Computed values

- pristine (111) facet of Ni, ordered monolayer of the sulfonic acid C8H18O3S (R-SO3H → RSO3* + ½ H2, R = octyl), molecular coverage 4.81 nm⁻², 1 per periodic cell: rev-vdW-DF2 (remark: this kind of calculation missed its lab check; such tilts were far too large) tilt of the tails from the surface normal 35 degrees